First-principles data

* α-Si3N4 [No. 159], Re(Si), on the 6c site with 4 N neighbours at a mean 1.74 Å: DFT-HSE06 E_ZPL (hole capture, initial charge -1) 3.60 eV, Franck–Condon shift for hole capture at charge -1 0.68 eV, average phonon energy for hole capture in charge state -1 97 meV, lower bound on the HR factor for hole capture at charge -1 7.0, ΔEb (classical, nonradiative hole capture, q = -1) 3.12 eV, photoluminescence peak energy for radiative recombination of a valence-band hole with the defect in charge state -1 2.92 eV
* bare Ru(0001), tetrakis(dimethylamido)titanium adsorbed on a full inhibitor layer of bis(dimethylamino)dimethylsilane (bound by SiMe2(NMe2)2 → SiC6H17N2* + ½ H2; 1.9 per nm²), less one molecule per cell,, 1.57 nm² cell: rev-vdW-DF2//r2SCAN+rVV10 (remark: not checked against measurements; it binds more strongly between the inhibitors) molecular adsorption energy (negative if bound) -1.00 eV